Calculated properties

LDA (VWN) run on cubic Ir4Sn3Pb5 (space group P-43m, no. 215) (remark: doubtful: it includes the strain energy of another functional's geometry) finished: energy of mixing from IrSn2 and IrPb2 in the Fm-3m structure = 18.33 meV/atom